DFT results

Q: What does transition-state theory on ωB97M-V//r²SCAN+rVV10 give for the reaction O-H* + MoCp2H2 → O-MoH(C5H5)2* + H2 (MoCp2H2 = bis(cyclopentadienyl)dihydridomolybdenum) at a full inhibitor layer of (dimethylamino)trimethylsilane (bound by SiMe3(NMe2) + H* → SiC3H9* + C2H7N; 2.8 per nm²), less one molecule per cell, on OH-terminated amorphous SiO2 (4.1 OH nm⁻²) (in-plane cell area 1.45 nm², pressure of the gas 10 Pa) (remark: not checked against measurements; a spectator ligand has slipped on or left its metal; one patch of a glass that a learned potential made; the slab has a lower form; with estimated vibrations)?
A: The common logarithm of the net per-site reaction rate in s⁻¹ at 150 °C, competition from other reactions ignored is -23.0, the common logarithm of the net per-site reaction rate in s⁻¹ at 250 °C, competition from other reactions ignored is -18.7 and the common logarithm of the net per-site reaction rate in s⁻¹ at 350 °C, competition from other reactions ignored is -15.7.